DFT results

* Cs2BrClF2 (P4/mmm): r2SCAN ρ_calc 3.95 g/cm3, formation energy with respect to competing phases 5 meV/atom, cohesive energy of the solid 2.96 eV per atom
* Cu2GaRhO4 (R-3m): r2SCAN ρ_calc 6.68 g/cm3, formation energy with respect to competing phases 7 meV/atom, cohesive energy of the solid 4.58 eV per atom
* K2Cd3GeP4 (Cm): r²SCAN+rVV10 ρ_calc 4.12 g/cm3, formation energy with respect to competing phases 43 meV/atom, cohesive energy of the solid 2.72 eV per atom, Fermi-level density of states 0.11 per eV per atom
* K3RhAs (P4/nmm): r2SCAN ρ_calc 2.24 g/cm3, formation energy with respect to competing phases 27 meV/atom, cohesive energy of the solid 2.52 eV per atom, Fermi-level density of states 0.63 per eV per atom
* ZnIn2S4 (P2_1/m): r²SCAN+rVV10 ρ_calc 4.39 g/cm3, formation energy with respect to competing phases 12 meV/atom, cohesive energy of the solid 3.58 eV per atom [experimental value: ZnIn2S4 ((III)a layered polytype, R3m): density = 4.42 g/cm³]
* GaSi2P (Pmn2_1): r2SCAN ρ_calc 3.22 g/cm3, cohesive energy of the solid 4.12 eV per atom
* AgAu5 (P4/mmm): r2SCAN ρ_calc 17.29 g/cm3, formation energy with respect to competing phases 14 meV/atom, cohesive energy of the solid 3.36 eV per atom, Fermi-level density of states 0.27 per eV per atom
* C2H12B10 (C2/m): r²SCAN+rVV10 ρ_calc 1.09 g/cm3, formation energy with respect to competing phases -22 meV/atom, cohesive energy of the solid 4.60 eV per atom
* SrAuN (F-43m): r2SCAN ρ_calc 8.71 g/cm3, formation energy with respect to competing phases 724 meV/atom, Fermi-level density of states 0.09 per eV per atom
* BiPa2O2 (I4/mmm): r2SCAN ρ_calc 11.68 g/cm3, formation energy with respect to competing phases -16 meV/atom, cohesive energy of the solid 6.61 eV per atom, Fermi-level density of states 0.87 per eV per atom
* Ti2GaO (P6_3/mmc): r²SCAN+rVV10 ρ_calc 5.98 g/cm3, formation energy with respect to competing phases 108 meV/atom, cohesive energy of the solid 5.56 eV per atom, Fermi-level density of states 0.67 per eV per atom
* KIO3 (R3c): r2SCAN ρ_calc 4.00 g/cm3, cohesive energy of the solid 3.12 eV per atom [experimental value: KIO3 (triclinic, P1): density = 3.89 g/cm³]